First-principles data

Q: What does r²SCAN give for Al₇GaC₂O₈ (Cm)?
A: The ε(0) is 6.1.

Task: estimate the PBEsol result for Y4SeS5 (Cm).
Answer: ε(0) 16.6

Q: What does r²SCAN give for NaGaGeSe₃S (P1)?
A: The ε(0) is 8.3.

Q: What does r²SCAN give for Th₂N₂Se (P3̄m1) (ε_[11̄00] = +1%, uniaxial)?
A: The ε(0) is 21.6.

Measurements on unstrained GaN (wurtzite, P63mc) find a static permittivity of 8.9 (298 K).
Task: estimate the r2SCAN+D4 result for GaN (R3m) (+1.6% (0001) biaxial strain).
Answer: ε(0) 10.2

Q: What does r²SCAN give for hexagonal Al₄SiC₄ (+2.25% strain along [112̄0], no Poisson relaxation)?
A: The ε(0) is 15.1.

Experimentally, unstrained Nb2O5 (amorphous) has a static permittivity of 41.4 (ac value).
Task: estimate the r²SCAN result for R-Nb₂O₅ (ε_[010] = +2%, uniaxial).
Answer: ε(0) 25.9

Q: What does PBEsol give for BaSrZnO₂Br₂ (Cm)?
A: The ε(0) is 11.8.

Q: What does r²SCAN give for MgZnCd2Te4 (Cm) (-1.5% biaxial strain in the (010) plane)?
A: The ε(0) is 9.6.

Q: What does r²SCAN give for BaPdBi₂O₆ (R3)?
A: The ε(0) is 19.4.

Task: estimate the r²SCAN result for RbKAuSb (P2₁/m) (fixed RbKAuAs cell) (remark: doubtful).
Answer: ε(0) 10.3

Q: What does r2SCAN+D4 give for Mg₂Cd₃Te₅ (I4̄m2) (ε_[100] = +2.4%, uniaxial)?
A: The ε(0) is 9.1.

Task: estimate the PBEsol result for RbBeSb (P6̄m2) (remark: doubtful).
Answer: ε(0) 10.4

Task: estimate the PBEsol result for Ba₂HgO₂Br₂ (C2/m) (ε_[001] = +2.4%, uniaxial).
Answer: ε(0) 11.0

Q: What does r²SCAN give for Na2SnTeO6 (R3) (+1% uniaxial strain along [0001])?
A: The ε(0) is 7.5.

Q: What does r²SCAN give for RbTlBa₂Br₆ (R3)?
A: The ε(0) is 6.9.